{"compound": "clean (100)-oriented TiN surface", "system": "reaction WOCl4 → WOCl3* + Cl* at a full inhibitor layer of butanethiol (bound by BuSH → C4H9S* + ½ H2; 5.6 per nm²), less one molecule per cell,, 1.78 nm² cell, gas at 10 Pa", "method": "transition-state theory on rev-vdW-DF2//r²SCAN+rVV10", "remark": "not checked against measurements; a product has no bond to the surface, and might desorb; other bonds change too; the adsorbed precursor is ionized, so this holds only at about one per cell; the inhibitors move aside, over an unknown barrier; the product can fall back, so it assumes a further step that takes 1 s; the reference layer relaxed to a lower form; the top may be a constrained point on the way into the layer; with estimated vibrations", "base-10 logarithm of the per-site net rate in s⁻¹ at 250 °C, assuming no competing reactions": -12.6, "base-10 logarithm of the per-site net rate in s⁻¹ at 400 °C, assuming no competing reactions": -12.9, "base-10 logarithm of the per-site net rate in s⁻¹ at 550 °C, assuming no competing reactions": -13.2}
{"compound": "hydroxylated monoclinic HfO2(-111) surface with 2.3 terminal and 2.3 bridging OH groups per nm²", "system": "reaction Ru(tmm)(CO)3 → RuC7H6O3* (in which the surface's O-H bond parts; Ru(tmm)(CO)3 = tricarbonyl(trimethylenemethane)ruthenium), 1.31 nm² cell, gas at 10 Pa", "method": "transition-state theory on ωB97M-V//r²SCAN+rVV10", "remark": "r2SCAN+rVV10 missed its lab check on sticking probabilities; the product can fall back, so it assumes a further step that takes 1 s", "base-10 logarithm of the per-site net rate in s⁻¹ at 150 °C, assuming no competing reactions": -5.9, "base-10 logarithm of the per-site net rate in s⁻¹ at 250 °C, assuming no competing reactions": -7.7, "base-10 logarithm of the per-site net rate in s⁻¹ at 350 °C, assuming no competing reactions": -8.9, "base-10 logarithm of the per-site net rate in s⁻¹ at 450 °C, assuming no competing reactions": -9.7}
{"compound": "clean W(110)", "system": "reaction Ta(NtBu)(NMe2)3 → Ta(NtBu)(NMe2)2* + NMe2* (Ta(NtBu)(NMe2)3 = (tert-butylimido)tris(dimethylamido)tantalum) at a full inhibitor layer of butanethiol (bound by BuSH → C4H9S* + ½ H2; 6.1 per nm²), less one molecule per cell,, 1.48 nm² cell, gas at 10 Pa", "method": "transition-state theory on r²SCAN+rVV10", "remark": "not checked against measurements; from a constrained structure, not a true saddle; the final products' energy is unknown; the reference layer relaxed to a lower form; with estimated vibrations", "base-10 logarithm of the per-site net rate in s⁻¹ at 150 °C, assuming no competing reactions": -71.6, "base-10 logarithm of the per-site net rate in s⁻¹ at 250 °C, assuming no competing reactions": -59.2, "base-10 logarithm of the per-site net rate in s⁻¹ at 350 °C, assuming no competing reactions": -50.8}
{"compound": "clean Cu(111)", "system": "reaction [C2H3O2]* + Ru(PhEt)(Et-chd) → [C2H3O2]Ru(PhEt)* + Et-chd (Ru(PhEt)(Et-chd) = (1-ethyl-1,4-cyclohexadiene)(ethylbenzene)ruthenium) at a full inhibitor layer of acetic acid (bound by AcOH → C2H3O2* + ½ H2; 6.7 per nm²), 1.48 nm² cell, gas at 10 Pa", "method": "transition-state theory on r²SCAN+rVV10", "remark": "not checked against measurements; from a constrained structure, not a true saddle; the true top may be higher; with estimated vibrations", "base-10 logarithm of the per-site net rate in s⁻¹ at 150 °C, assuming no competing reactions": -16.7, "base-10 logarithm of the per-site net rate in s⁻¹ at 250 °C, assuming no competing reactions": -13.4, "base-10 logarithm of the per-site net rate in s⁻¹ at 350 °C, assuming no competing reactions": -11.1}
{"compound": "(101) surface of α-cristobalite SiO2 at a coverage of 4.9 NH2 nm⁻²", "system": "reaction Ru(tmm)(CO)3 → Ru(tmm)(CO)2* + CO (Ru(tmm)(CO)3 = tricarbonyl(trimethylenemethane)ruthenium), 1.63 nm² cell, gas at 10 Pa", "method": "transition-state theory on rev-vdW-DF2//r²SCAN+rVV10", "remark": "this method missed its lab check on sticking probabilities; a lower path may exist; the slab has a lower form; the surface is metastable, as it has a lower form", "base-10 logarithm of the per-site net rate in s⁻¹ at 150 °C, assuming no competing reactions": -13.9, "base-10 logarithm of the per-site net rate in s⁻¹ at 250 °C, assuming no competing reactions": -11.2, "base-10 logarithm of the per-site net rate in s⁻¹ at 350 °C, assuming no competing reactions": -9.4, "base-10 logarithm of the per-site net rate in s⁻¹ at 450 °C, assuming no competing reactions": -8.1}
{"compound": "Ru(0001), with a quarter layer of O in hcp hollows (2×2)", "system": "reaction MoCl5 → MoCl4* + Cl* at a full inhibitor layer of (dimethylamino)trimethylsilane (bound by SiMe3(NMe2) → SiC3H9* + C2H6N*; 1.1 per nm²), 1.76 nm² cell, gas at 10 Pa", "method": "transition-state theory on optB88-vdW//r²SCAN+rVV10", "remark": "not checked against measurements; the inhibitors move aside, over an unknown barrier; the product can fall back, so it assumes a further step that takes 1 s; with estimated vibrations", "base-10 logarithm of the per-site net rate in s⁻¹ at 250 °C, assuming no competing reactions": 3.3, "base-10 logarithm of the per-site net rate in s⁻¹ at 400 °C, assuming no competing reactions": 2.8, "base-10 logarithm of the per-site net rate in s⁻¹ at 550 °C, assuming no competing reactions": 2.4}
{"compound": "NH2/NH-terminated amorphous Si3N4 (4.3 NH2/nm², 4.3 NH/nm²)", "system": "reaction [C6H5O]* + Hf(NMe2)4 → NMe2* + [C6H5O]Hf(NMe2)3 (Hf(NMe2)4 = tetrakis(dimethylamido)hafnium) at a full inhibitor layer of phenol (bound by phenol → C6H5O* + H*; 1.7 per nm²), 1.16 nm² cell, gas at 10 Pa", "method": "transition-state theory on HSE06-D3(BJ)//r²SCAN+rVV10", "remark": "not checked against measurements; from a constrained structure, not a true saddle; its edge-sharing tetrahedra may be unusually reactive; one patch of a glass that a learned potential made; the slab has a lower form; with estimated vibrations", "base-10 logarithm of the per-site net rate in s⁻¹ at 150 °C, assuming no competing reactions": -14.8, "base-10 logarithm of the per-site net rate in s⁻¹ at 250 °C, assuming no competing reactions": -12.9, "base-10 logarithm of the per-site net rate in s⁻¹ at 350 °C, assuming no competing reactions": -11.6}
{"compound": "clean Mo(110)", "system": "reaction Ta(NtBu)(NMe2)3 → C10H26N4Ta* + H* (by C-H scission; Ta(NtBu)(NMe2)3 = (tert-butylimido)tris(dimethylamido)tantalum) at a full inhibitor layer of butanethiol (bound by BuSH → C4H9S* + ½ H2; 5.9 per nm²), 1.54 nm² cell, gas at 10 Pa", "method": "transition-state theory on optB88-vdW//r²SCAN+rVV10", "remark": "not checked against measurements; from a constrained structure, not a true saddle; the final products' energy is unknown; the inhibitors move aside, over an unknown barrier; with estimated vibrations", "base-10 logarithm of the per-site net rate in s⁻¹ at 150 °C, assuming no competing reactions": -76.1, "base-10 logarithm of the per-site net rate in s⁻¹ at 250 °C, assuming no competing reactions": -62.8, "base-10 logarithm of the per-site net rate in s⁻¹ at 350 °C, assuming no competing reactions": -53.7}